Relaxed structures from a DFT study of an O vacancy near the interface of Al2O3 on In-terminated InAs(001)

They can include metastable forms and reference structures, such as a clean host or a free molecule. Learned potentials proposed many of the starting structures, and made any amorphous part.

A periodic cell (Al62As40H2In48O103, charge +2), relaxed in r2SCAN:
255
Lattice="12.2171 0 0 0 12.2171 0 -0.1269 -0.2775 28.9809" pbc="T T T"
In 3.326 5.48 0.04
O 8.101 7.923 0.017
In 2.631 0.203 0.256
In 11.864 9.323 0.381
In 6.224 8.675 0.45
In 6.197 2.924 0.572
In 9.015 6.094 0.605
In 8.959 12.031 0.56
As 1.381 4.233 1.402
As 4.421 7.305 1.703
As 10.697 1.343 1.827
As 4.419 1.434 1.783
As 1.473 10.601 1.756
As 10.763 7.505 1.932
As 7.374 10.538 1.934
As 7.57 4.527 2.085
In 0.109 5.863 3.248
In 2.903 3.003 3.282
In 2.996 8.982 3.272
In 9.198 2.915 3.394
In 9.113 9.041 3.353
In -0.007 12.095 3.421
In 5.923 12.118 3.429
In 5.951 5.995 3.503
As 1.524 7.448 4.845
As 1.516 1.426 4.897
As 7.586 1.388 4.868
As 4.445 4.408 4.935
As 10.743 4.455 4.866
As 7.595 7.524 4.899
As 4.471 10.499 4.891
As 10.652 10.544 4.897
In 6.062 2.895 6.441
In 9.152 5.965 6.404
In 6.093 9.041 6.442
In 12.18 8.975 6.411
In 3.014 12.087 6.447
In 9.112 12.07 6.434
In -0.012 2.929 6.453
In 3.026 6.001 6.495
As 10.665 1.384 7.938
As 7.623 4.427 7.942
As 1.503 10.521 7.938
As 4.564 1.361 8
As 1.505 4.448 7.992
As 4.633 7.482 7.986
As 10.665 7.459 7.985
As 7.598 10.557 7.992
In 3.053 2.943 9.525
In 9.139 2.888 9.492
In 9.112 8.989 9.515
In 3.131 9.073 9.467
In -0.003 12.084 9.464
In -0.019 5.938 9.556
In 6.124 5.916 9.56
In 6.09 12.059 9.579
As 1.656 7.47 10.926
As 1.534 1.385 11.031
As 10.677 10.564 10.962
As 7.624 1.401 11.076
As 10.689 4.341 11.069
As 4.59 4.395 11.12
As 7.623 7.454 11.106
As 4.544 10.58 11.142
In 0.194 9.122 12.324
In 9.171 12.06 12.548
In -0.016 2.797 12.638
In 9.228 5.92 12.601
In 3.061 5.984 12.622
In 5.98 8.902 12.645
In 3.122 0.058 12.691
In 6.083 2.836 12.706
As 11.135 7.388 13.738
As 7.668 10.437 13.987
As 1.372 10.789 14.01
As 1.606 4.309 14.132
As 10.676 1.257 14.234
As 7.589 4.468 14.163
As 4.511 7.407 14.315
As 4.765 1.26 14.439
In 9.418 8.811 15.036
In 3.029 9.411 15.375
In 8.896 2.648 15.548
In 0.214 5.942 15.584
H 8.654 7.231 15.629
In 3.461 3.226 15.669
In 11.948 11.843 15.936
In 6.266 5.857 16.049
In 6.447 11.57 16.04
O 10.963 9.935 16.225
O 7.425 1.326 16.293
O 4.744 10.033 16.446
O 4.306 4.964 16.707
O 10.921 5.865 16.866
O 1.762 6.646 17.016
O 6.514 7.781 16.962
O 1.529 -0.008 17.17
O 7.989 10.357 17.295
O 7.904 5.323 17.351
Al 9.386 6.352 17.398
O 1.901 9.47 17.409
O 2.466 2.653 17.462
O 9.473 3.06 17.536
Al 5.07 8.63 17.471
O 11.652 1.335 17.695
Al 3.267 5.929 17.776
O 9.337 8.13 17.78
Al 10.678 9.295 17.816
Al 7.3 1.425 18.036
Al 1.145 1.528 17.982
Al 7.634 8.715 18.037
Al 1.31 7.98 18.084
O 6.158 0.091 18.244
Al 2.041 10.989 18.31
O 4.057 7.473 18.392
Al 8.449 4.07 18.57
Al 8.687 11.237 18.646
O 8.788 0.753 18.707
O 11.918 8.436 18.718
O 10.426 10.789 18.735
Al 10.399 2.055 18.752
O 6.965 3.003 18.77
O 5.951 9.469 18.772
O 3.585 11.111 18.975
Al 2.903 3.147 19.118
O 2.612 4.901 19.138
Al 5.26 11.109 19.098
O 9.442 5.636 19.191
O 5.486 5.199 19.531
O 11.712 3.371 19.636
O 7.492 7.624 19.583
O 1.668 1.979 19.72
O 1.899 7.491 19.659
O 0.898 11.47 19.753
O 8.147 10.097 19.928
O 4.351 2.621 20.009
Al 5.857 3.597 20.019
Al 11.327 11.549 20.037
O 9.342 3.229 20.066
O 12.092 6.007 20.126
Al 10.753 4.77 20.172
Al 6.211 6.541 20.23
O 10.796 0.985 20.325
Al 11.639 7.699 20.348
Al 3.554 7.843 20.303
Al 1.662 5.755 20.455
Al 6.643 9.107 20.543
Al 8.877 6.67 20.652
O 9.954 8.098 20.75
O 5.714 10.734 20.846
O 5.276 7.893 20.873
Al 0.502 2.75 20.997
O 3.143 9.378 21.236
Al 1.672 -0.017 21.263
O 3.43 0.055 21.407
Al 9.928 2.172 21.379
Al 9.149 9.711 21.378
O 10.761 10.542 21.407
Al 4.288 1.604 21.528
O 7.387 6.079 21.462
O 3.023 6.559 21.522
O 6.638 3.545 21.609
O 1.33 4.299 21.578
O 9.957 5.512 21.627
O 5.987 1.009 21.668
O 0.281 8.166 21.808
Al 4.158 10.689 21.965
O 0.951 1.33 22.092
O 7.799 8.673 22.143
Al 1.633 9.248 22.117
O 11.259 2.843 22.323
O 0.975 10.887 22.298
O 8.408 11.175 22.287
Al 6.701 11.671 22.263
O 8.755 1.631 22.518
Al 7.048 2.129 22.608
O 3.756 2.613 22.794
Al 6.904 5.021 22.779
O 5.061 5.154 22.957
Al 11.544 10.835 22.989
Al 3.744 6.33 23.09
O 5.576 10.681 23.167
Al 1.014 4.666 23.308
Al 10.052 5.331 23.404
O 11.901 5.854 23.443
O 10.862 0.208 23.474
Al -0.086 1.653 23.532
O 8.429 4.294 23.465
Al 8.988 0.067 23.603
Al 0.047 7.73 23.598
O 3.219 10.809 23.567
Al 7.849 7.79 23.7
O 1.826 8.465 23.698
O 7.144 0.484 23.838
Al 4.63 3.642 23.814
O 2.469 5.433 24.019
O 11.535 9.435 24.038
O 6.256 2.863 24.106
O 9.584 7.043 24.064
O 0.744 3.212 24.247
O 7.029 6.312 24.168
Al 4.699 11.265 24.529
O 4.087 7.245 24.662
Al 2.539 9.698 24.725
O 4.571 0.75 24.905
O 6.825 8.763 24.918
O 8.923 11.123 25.047
Al 8.352 3.654 25.125
O 0.526 0.987 25.205
Al 6.397 1.367 25.223
O 9.998 4.411 25.284
O 0.022 7.524 25.371
O 4.358 4.348 25.478
Al 7.446 10.308 25.546
Al 3.358 5.826 25.573
O 4.13 9.764 25.607
O 8.142 1.987 25.774
Al 1.188 2.547 25.836
Al 10.221 7.023 25.812
Al 5.227 8.18 25.826
O 1.392 10.368 25.82
O 6.064 11.337 25.93
Al 7.127 6.186 25.97
Al 11.958 9.305 25.971
O 7.162 4.439 26.247
O 10.251 8.7 26.438
Al 0.585 11.895 26.383
Al 4.022 1.267 26.506
O 11.381 10.938 26.476
O 2.708 2.306 26.563
O 5.598 6.658 26.636
O 8.58 6.953 26.574
O 5.587 2.114 26.72
Al 5.514 3.902 26.746
Al 10.856 4.207 26.831
Al 9.69 10.771 26.812
Al 0.632 6.827 26.905
O 0.209 3.391 27.018
O 11.291 5.944 26.987
O 2.275 6.076 26.957
O 8.045 9.917 27.119
Al 4.872 10.631 27.07
O 3.874 -0.237 27.528
Al 8.744 1.703 27.456
O 9.402 0.101 27.595
O 0.482 8.428 27.619
O 5.332 9.081 27.607
O 10.073 2.836 27.687
Al 8.874 8.482 27.714
O 0.902 0.475 27.961
H 9.338 4.959 28.162
O 4.926 4.16 28.373
O 9.931 9.844 28.654
O 7.598 1.514 28.768
In 11.919 2.156 28.768

A periodic cell (Al62As40H2In48O103, charge +2), relaxed in r2SCAN:
255
Lattice="12.2171 0 0 0 12.2171 0 -0.1269 -0.2775 28.9809" pbc="T T T"
O 8.122 7.974 0.004
In 3.33 5.434 0.088
In 2.65 0.178 0.291
In 6.247 8.736 0.442
In 11.907 9.293 0.391
In 9.002 11.988 0.527
In 6.224 2.876 0.573
In 8.997 6.108 0.567
As 1.375 4.175 1.396
As 4.455 7.314 1.672
As 10.722 1.308 1.823
As 4.437 1.421 1.812
As 1.497 10.574 1.778
As 10.771 7.472 1.913
As 7.416 10.544 1.957
As 7.593 4.507 2.065
In 0.127 5.834 3.228
In 2.912 2.995 3.292
In 3.032 8.958 3.278
In 9.227 2.909 3.381
In 9.14 9.016 3.354
In 0.014 12.073 3.431
In 5.95 12.116 3.444
In 5.972 5.984 3.477
As 1.533 7.43 4.833
As 1.531 1.411 4.905
As 7.614 1.39 4.87
As 4.462 4.41 4.927
As 10.762 4.445 4.865
As 7.609 7.504 4.892
As 4.495 10.488 4.894
As 10.666 10.528 4.901
In 6.077 2.896 6.435
In 9.165 5.952 6.401
In -0.019 8.959 6.409
In 6.111 9.025 6.44
In 9.127 12.06 6.434
In 0.001 2.916 6.454
In 3.036 5.993 6.49
In 3.031 12.074 6.45
As 10.675 1.376 7.94
As 7.632 4.423 7.946
As 1.515 10.51 7.937
As 4.577 1.36 7.997
As 1.515 4.44 7.991
As 4.641 7.475 7.984
As 10.675 7.451 7.983
As 7.608 10.549 7.99
In 3.063 2.938 9.525
In 9.147 2.881 9.491
In 9.121 8.984 9.513
In 3.14 9.064 9.467
In 0.007 12.074 9.462
In -0.012 5.928 9.554
In 6.127 5.911 9.561
In 6.098 12.054 9.576
As 1.661 7.464 10.926
As 1.538 1.38 11.03
As 10.681 10.563 10.963
As 7.627 1.398 11.074
As 10.691 4.337 11.069
As 4.591 4.394 11.125
As 7.623 7.456 11.104
As 4.548 10.578 11.14
In 0.196 9.116 12.32
In 9.173 12.06 12.548
In -0.015 2.791 12.635
In 9.224 5.92 12.594
In 3.057 5.981 12.63
In 5.981 8.903 12.647
In 3.122 0.05 12.69
In 6.088 2.835 12.706
As 11.125 7.389 13.731
As 7.665 10.444 13.989
As 1.361 10.79 14.008
As 1.595 4.305 14.134
As 10.666 1.265 14.239
As 7.584 4.479 14.162
As 4.502 7.418 14.318
As 4.761 1.263 14.435
In 9.41 8.809 15.034
In 3.016 9.424 15.384
In 8.894 2.671 15.557
In 0.187 5.939 15.575
H 8.639 7.233 15.621
In 3.453 3.225 15.669
In 11.932 11.842 15.932
In 6.246 5.864 16.045
In 6.445 11.604 16.028
O 10.953 9.936 16.228
O 7.411 1.365 16.299
O 4.718 10.059 16.464
O 4.284 4.968 16.704
O 10.896 5.866 16.865
O 6.505 7.797 16.945
O 1.742 6.661 16.977
O 1.496 -0.017 17.172
O 7.979 10.373 17.287
O 7.873 5.334 17.362
Al 9.365 6.356 17.41
O 1.926 9.476 17.448
O 2.469 2.63 17.458
Al 5.054 8.631 17.453
O 9.436 3.076 17.555
O 11.631 1.363 17.691
Al 3.23 5.929 17.768
O 9.318 8.138 17.778
Al 10.656 9.307 17.82
Al 1.126 1.529 17.973
Al 7.294 1.455 18.044
Al 7.618 8.732 18.023
Al 1.282 7.981 18.064
O 6.164 0.105 18.228
Al 2.032 11.007 18.333
O 4.051 7.465 18.374
Al 8.415 4.088 18.592
Al 8.668 11.256 18.642
O 8.777 0.77 18.71
O 11.901 8.445 18.71
O 10.408 10.801 18.741
Al 10.385 2.075 18.759
O 6.936 3.014 18.817
O 5.921 9.485 18.753
O 3.566 11.242 19.014
Al 2.887 3.134 19.116
O 2.574 4.881 19.119
Al 5.246 11.131 19.06
O 9.409 5.652 19.202
O 11.684 3.398 19.638
O 5.442 5.204 19.555
O 1.877 7.417 19.6
O 7.457 7.644 19.575
O 1.637 1.984 19.709
O 0.874 11.488 19.755
O 8.124 10.109 19.916
Al 11.304 11.56 20.05
O 4.311 2.622 20.055
O 9.316 3.246 20.084
Al 5.817 3.607 20.066
Al 10.713 4.784 20.197
O 12.046 6.025 20.168
Al 6.167 6.565 20.218
O 10.776 1.001 20.331
Al 3.504 7.825 20.263
Al 1.622 5.743 20.438
Al 11.628 7.736 20.359
Al 6.623 9.122 20.519
Al 8.844 6.69 20.663
O 9.928 8.113 20.755
O 5.701 10.744 20.821
O 5.232 7.925 20.859
Al 0.478 2.768 20.989
O 3.052 9.374 21.1
Al 1.645 -0.004 21.258
Al 9.907 2.185 21.39
Al 9.117 9.735 21.374
O 10.72 10.565 21.421
O 3.398 0.042 21.536
O 7.337 6.114 21.456
O 2.996 6.546 21.497
Al 4.256 1.619 21.587
O 1.32 4.303 21.589
O 9.892 5.512 21.645
O 5.965 1.053 21.684
O 6.543 3.599 21.688
O 0.278 8.254 21.781
Al 4.137 10.614 21.834
O 0.962 1.366 22.074
O 7.773 8.707 22.15
Al 1.671 9.319 22.233
O 11.25 2.849 22.318
O 0.934 10.942 22.311
O 8.367 11.207 22.279
Al 6.657 11.716 22.287
O 8.727 1.686 22.547
Al 7.004 2.168 22.667
Al 6.843 5.118 22.806
O 3.751 2.648 22.856
Al 11.523 10.832 22.999
O 4.996 5.265 23.061
Al 3.611 6.387 23.103
O 5.438 10.803 23.14
Al 0.986 4.657 23.322
Al 9.995 5.33 23.418
O 11.858 5.828 23.419
O 3.102 10.341 23.435
O 10.864 0.234 23.461
Al -0.071 1.636 23.513
O 8.333 4.354 23.503
Al 8.985 0.104 23.584
Al 0.007 7.688 23.551
O 1.785 8.214 23.64
Al 7.851 7.888 23.74
O 7.133 0.482 23.845
Al 4.628 3.688 23.869
O 11.56 9.411 24.026
O 2.433 5.465 24.082
O 9.573 7.064 24.064
O 6.213 2.827 24.188
O 6.984 6.432 24.184
O 0.718 3.193 24.253
Al 4.329 11.247 24.361
O 3.882 7.515 24.847
Al 2.711 9.2 24.793
O 6.851 8.934 24.938
O 4.398 0.63 24.952
O 9.009 11.184 25.036
O 0.678 0.895 25.14
Al 8.278 3.642 25.136
Al 6.407 1.226 25.324
O 9.955 4.368 25.266
O -0.018 7.46 25.361
O 4.362 4.444 25.522
Al 3.324 5.884 25.643
O 4.258 9.95 25.616
Al 7.502 10.476 25.587
O 8.125 1.981 25.81
Al 1.192 2.497 25.816
Al 10.224 7.037 25.805
O 1.523 10.142 25.756
Al 5.322 8.358 25.931
Al 12.017 9.248 25.938
Al 7.113 6.225 25.979
O 6.309 11.665 26.137
O 7.12 4.477 26.252
Al 0.763 11.77 26.305
O 10.283 8.714 26.431
O 11.505 10.903 26.417
Al 3.959 1.294 26.528
O 2.714 2.415 26.565
O 5.616 6.788 26.641
O 8.574 7.002 26.551
O 5.532 2.107 26.704
Al 5.496 3.883 26.76
Al 10.819 4.163 26.81
Al 9.809 10.791 26.79
Al 0.59 6.773 26.918
O 0.143 3.283 26.975
O 11.254 5.894 26.992
O 2.233 6.049 27.01
Al 5.018 10.853 27.05
O 8.137 9.988 27.121
Al 8.759 1.679 27.465
O 3.884 -0.167 27.587
O 9.553 0.129 27.595
O 0.481 8.374 27.619
O 5.428 9.268 27.605
O 10.021 2.87 27.748
Al 8.909 8.522 27.702
O 0.996 0.403 27.887
H 9.183 4.996 28.084
O 4.946 4.15 28.397
O 10.006 9.861 28.649
In 11.893 2.043 28.701
O 7.595 1.422 28.75

A periodic cell (Al62As40H2In48O103, charge +1, net moment 1 μB), relaxed in r2SCAN:
255
Lattice="12.2171 0 0 0 12.2171 0 -0.1269 -0.2775 28.9809" pbc="T T T"
In 3.416 5.479 0.044
O 10.286 10.224 0.141
In 2.728 0.193 0.271
In 6.386 8.701 0.434
In 9.115 6.169 0.495
In 12.117 9.224 0.498
In 9.191 12.099 0.629
In 6.28 2.884 0.658
As 1.453 4.239 1.39
As 4.534 7.339 1.642
As 4.466 1.432 1.824
As 1.618 10.622 1.835
As 10.811 1.423 1.934
As 7.458 10.613 1.888
As 7.681 4.595 2.01
As 10.828 7.461 1.959
In 2.927 3.014 3.277
In 0.154 5.802 3.251
In 3.105 8.958 3.276
In 9.155 9.066 3.297
In 9.226 2.978 3.403
In 6.02 6.018 3.446
In 0.062 12.077 3.449
In 5.957 12.101 3.423
As 7.59 1.425 4.825
As 1.545 7.453 4.799
As 1.541 1.45 4.907
As 4.476 4.451 4.879
As 10.758 4.476 4.898
As 7.608 7.569 4.861
As 4.506 10.506 4.901
As 10.661 10.556 4.875
In 6.046 2.916 6.386
In 12.184 2.907 6.45
In 3.019 6.006 6.446
In 9.124 5.993 6.358
In 6.09 9.04 6.437
In 12.175 8.959 6.355
In 3.01 12.083 6.423
In 9.095 12.094 6.38
As 4.538 1.389 7.941
As 10.603 1.399 7.927
As 1.466 4.472 7.942
As 7.572 4.471 7.888
As 10.616 7.488 7.928
As 1.45 10.537 7.885
As 4.577 7.505 7.962
As 7.57 10.598 7.951
In 2.988 2.935 9.437
In 9.064 2.94 9.439
In 9.054 9.006 9.448
In 3.029 9.074 9.418
In 12.117 12.045 9.414
In 6.061 5.936 9.507
In 12.09 5.921 9.472
In 6.041 12.098 9.515
As 1.486 7.484 10.846
As 1.392 1.425 10.916
As 10.584 10.542 10.943
As 7.545 1.462 11.019
As 4.499 4.403 11.023
As 7.557 7.484 11.041
As 4.478 10.594 11.033
As 10.564 4.401 11.053
In -0.035 8.98 12.339
In 2.888 5.946 12.442
In 2.953 0.021 12.472
In 5.947 8.968 12.548
In 9.066 12.088 12.46
In 12.076 2.818 12.558
In 5.985 2.899 12.625
In 9.126 6.01 12.6
As 1.243 10.748 13.837
As 7.478 10.616 13.935
As 1.387 4.404 14.022
As 4.279 7.49 14.018
As 10.843 7.478 13.971
As 7.464 4.531 14.143
As 4.466 1.336 14.202
As 10.584 1.253 14.167
In 9.214 9.161 15.182
In 2.82 9.399 15.291
In 8.707 2.588 15.362
In 3.166 3.203 15.499
In 5.776 5.932 15.622
In -0.016 5.897 15.651
H 8.239 7.721 15.717
In 11.885 11.729 15.724
In 5.911 11.826 15.723
O 7.163 1.315 16.008
O 4.633 10.063 16.076
O 10.937 9.932 16.315
O 4.069 4.895 16.505
O 6.26 7.588 16.817
O 10.913 5.175 16.98
O 1.461 6.591 17.037
O 1.086 0.105 17.205
Al 4.962 8.702 17.169
O 8.099 9.843 17.311
O 8.867 2.609 17.426
O 2.328 2.665 17.362
O 1.842 9.653 17.365
Al 3.07 5.916 17.548
Al 7.85 8.074 17.507
O 3.656 7.601 17.57
O 8.098 5.329 17.732
O 9.667 7.773 17.673
Al 7.239 1.366 17.78
O 11.41 1.819 17.803
O 5.973 0.087 17.926
Al 0.877 1.719 17.946
Al 9.723 6.004 17.866
Al 10.792 9.14 17.892
Al 1.629 8.055 18.065
Al 1.805 11.161 18.307
O 8.594 0.404 18.507
Al 8.216 3.801 18.558
O 5.409 9.639 18.559
Al 8.61 10.882 18.608
Al 9.927 1.705 18.694
O 6.698 2.836 18.73
O -0.044 8.451 18.78
O 3.328 11.645 18.834
O 10.371 10.588 18.855
Al 4.972 11.318 18.941
Al 2.899 3.164 18.981
O 2.64 4.925 19.055
O 7.318 7.773 19.22
O 5.457 5.218 19.529
O 1.539 2.201 19.628
O 9.78 5.829 19.613
O 2.225 7.503 19.653
O 9.187 2.998 19.847
Al 6.41 9.228 19.945
O 0.772 11.495 19.862
O 4.227 2.658 20.047
Al 5.763 3.597 20.022
Al 6.353 6.556 20.048
O 7.986 10.085 20.079
Al 11.196 11.474 20.139
O 10.614 0.891 20.274
O 0.158 6.083 20.297
Al 11.788 7.774 20.398
Al 10.989 5.028 20.547
Al 1.923 5.786 20.514
O 11.485 3.39 20.626
O 10.088 8.188 20.602
O 5.328 7.939 20.692
Al 3.585 7.969 20.651
O 5.531 10.853 20.673
Al 0.828 2.847 21.105
Al 9.087 6.804 21.167
Al 10.076 2.31 21.316
O 7.47 6.069 21.31
Al 1.541 -0.054 21.384
O 3.053 9.493 21.358
O 3.292 0.148 21.451
Al 9.126 9.609 21.462
Al 4.251 1.646 21.57
O 6.632 3.548 21.578
O 10.713 10.514 21.556
O 5.938 1.032 21.663
O 1.625 4.328 21.692
O 3.119 6.607 21.686
O 10.114 5.558 22.004
O 0.259 8.106 22.019
Al 4.093 10.818 21.995
O 0.788 1.385 22.11
Al 6.68 11.652 22.092
O 8.761 1.542 22.247
O 8.321 11.027 22.344
Al 1.581 9.222 22.379
O 8.525 8.217 22.462
O 0.932 10.882 22.462
Al 7.105 2.13 22.574
Al 7.016 5.041 22.699
O 3.809 2.643 22.878
O 10.885 2.889 23
O 5.183 5.156 23.013
O 5.582 10.693 23.062
Al 11.498 10.776 23.137
Al 3.885 6.346 23.223
Al 8.987 0.106 23.416
O 8.458 4.108 23.438
O 10.855 0.187 23.512
Al 1.317 4.632 23.476
Al 10.38 4.601 23.518
O 12.064 5.58 23.632
Al 12.047 1.654 23.676
O 3.269 11.011 23.671
O 7.203 0.538 23.769
Al 11.857 7.497 23.763
O 2.149 8.533 23.821
Al 4.746 3.65 23.877
O 7.223 6.235 24.116
Al 8.335 7.62 24.144
O 6.354 2.839 24.166
O 2.716 5.422 24.199
O 11.563 9.411 24.22
O 0.983 3.101 24.27
O 10.126 7.122 24.308
Al 4.836 11.296 24.501
O 4.329 7.304 24.653
Al 2.661 9.817 24.809
O 4.697 0.752 24.955
O 7.015 8.79 24.969
O 8.989 11.276 24.964
Al 8.304 3.565 25.115
O 0.498 0.922 25.286
Al 6.504 1.305 25.252
O 10.01 4.245 25.352
O 0.346 7.528 25.423
O 4.516 4.287 25.565
O 4.308 9.826 25.605
Al 7.623 10.317 25.569
Al 3.752 5.907 25.739
Al 5.413 8.243 25.792
O 8.212 1.941 25.869
Al 1.306 2.437 25.87
Al 7.082 6.061 25.901
O 6.263 11.382 25.923
O 1.506 10.368 25.969
Al 10.269 6.867 26.088
Al -0.113 9.188 26.099
O 8.514 6.962 26.168
O 7.211 4.369 26.32
Al 0.636 11.838 26.477
Al 4.141 1.204 26.564
O 5.547 6.6 26.583
O 11.435 10.825 26.558
Al 9.788 11.266 26.554
O 2.793 2.189 26.651
O 5.706 2.016 26.811
Al 5.601 3.772 26.84
Al 10.962 4.12 26.847
Al 0.857 6.769 26.919
O 10.514 8.414 26.879
O 0.247 3.222 27.011
O 11.506 5.811 26.982
O 2.518 6.046 27.042
O 8.459 10.162 27.11
Al 5.064 10.65 27.059
O 5.628 9.105 27.529
Al 8.826 1.847 27.573
O 4.029 11.93 27.588
O 9.736 0.356 27.658
O 0.739 8.331 27.744
O 10.082 3.031 27.92
H 9.265 5.286 27.895
O 0.953 0.419 28.035
Al 9.246 8.885 28.031
O 5.02 4.105 28.443
O 7.698 1.473 28.848
In 11.998 2.132 28.837
O 8.148 7.772 28.84
